DFT results

crystal, symmetry, case, functional, remark, computed energy gap [eV]
K2NiF4-type barium orthostannate, -, +1.6% biaxial (001) strain at constant perpendicular cell length, rev-vdW-DF2, -, 2.4
MgZnSe2, P3m1, -3% uniaxial strain along [0001], PBEsol, -, 1.5
In6GaPAs6, R3m, -, r2SCAN+D3(BJ)-ATM, doubtful: the gap is so narrow that the bands may be crossed or inverted, 0.1
Al2At3, "I41/amd, tetragonal", -, HSE03, -, 0.0
BaCaBeSb2, "Cmc21, orthorhombic", at 2 GPa, PBEsol, -, 0.0
B2AsSb, "R3m, rhombohedral", keeping the B2PSb lattice, evGW0@r2SCAN, -, 1.2
Ag2Al3, "I4/mmm, tetragonal", -, TM, -, 0.0
RbLiCdSeS, "C2221, orthorhombic", -, HSE06, -, 2.7
WMoCuPt, "Pmmm, orthorhombic", -, PBEsol, -, 0.0
PbSi3, Fmm2, on the lattice of SnSi3, HSE06, doubtful, 0.3
n = 3 Ruddlesden-Popper Ba4Pb3O10, -, -, LDA, -, 0.0
Au2HgSiS4, I-42m, -, PBEsol, -, 0.0